First-principles data

- MgZn2N2 in P-3m1, No. 164, (10-11) surface, 7.7 Å film: DFT (r2SCAN) ionisation energy 4.05 eV
- BiSF in Pnma, No. 62, nanosheet, 2 layers: HSE06+D3(BJ) ionisation energy 6.62 eV
- InAt3 in C2/m, No. 12, nanosheet, 2 layers: DFT (LDA) ionisation energy 5.99 eV
- CsBrF6 in R-3m, No. 166, (11-20) surface, 8.6 Å film: r2SCAN-L ionisation energy 7.81 eV
- ordered AlAs0.6Sb0.4 in Cm, No. 8, (010) surface, 4.2 Å film: DFT (r2SCAN) ionisation energy 5.63 eV
- CdHg4S2Se3 in Imm2, (100) surface, 8.5 Å film: hybrid DFT (HSE06) ionisation energy 6.00 eV
- ordered Cd0.5Zn0.5S in P-4m2, No. 115, (100) surface, 9.8 Å film: DFT (LDA) ionisation energy 5.96 eV
- BeZn2Te3 in Imm2, No. 44, (100) surface, 8.4 Å film: DFT (r2SCAN) ionisation energy 5.50 eV